{"formula": "CH₃CH₂O adsorbed on the Ru(0001) surface", "xc": "rev-vdW-DF2", "shortest O–Ru bond length between adsorbate and surface [Å]": 2.15, "d(C–H) in the adsorbate [Å]": 1.10, "r(C–C) within the adsorbate [Å]": 1.51, "d(C–O) in the adsorbate [Å]": 1.45}